[HSE06 (relaxed in HSE06)] substitutional chlorine impurity (Cl_O) in amorphous InGaZnO4 prepared by melt quenching at 270 K/ps, at an O position whose bonds measured 1.90 and 2.04 Å to Ga and 2.12 and 2.30 Å to In before the defect was created (remark: a learned potential made the glass; not checked against measurements; one site in one model; includes a lasting rearrangement of the glass): energy of reaction of ½Cl2 with the oxygen vacancy of charge 0 to give a filled site of charge +1 (Fermi level at the bottom of the conduction band, negative if energetically favourable) = -1.50 eV, energy of reaction of ½Cl2 with the oxygen vacancy of charge +2 to give a filled site of charge +1 (Fermi level at the bottom of the conduction band, negative if energetically favourable) = -0.46 eV